DFT results

Task: estimate the r²SCAN+rVV10 result for SiI4 adsorbed on OH-terminated amorphous HfO2 (6.7 OH nm⁻²) (molecularly adsorbed at 0.84 per nm²) (remark: one small patch, and a learned potential made the glass; at best metastable, as a reacted form is lower in r2SCAN+rVV10).
Answer: shortest I-Hf bond length between adsorbate and surface 3.21 Å, shortest Si-O bond length between adsorbate and surface 1.78 Å, shortest donor-H-to-acceptor distance in O-H···I hydrogen bonds from the surface 2.54 Å and maximum adsorption-induced I–Si bond length change 0.356 Å

Q: What does rev-vdW-DF2 give for atomic I adsorbed on Si-terminated HfSi(210) (axes b < c < a)?
A: The minimum adsorbate–surface I–Hf distance is 2.77 Å.